When the (10-10) surface of Y3PtIn5 [P-62m] (12.8 Å film) is calculated with r2SCAN+SOC (remark: doubtful: it includes the strain energy of another functional's geometry), the surface energy per unit area is 1.05 J/m².